Computed values

AlN (aluminum nitride) [F-43m] (sheared along [1-10] on (111), cell otherwise free to relax) was studied in r²SCAN, where its bond distance r_Al–N (bond with the largest elongation, shear strain 33.2%) equals 1.925 angstrom and its bond distance r_Al–N (bond with the largest elongation, shear strain 35%) equals 1.925 angstrom.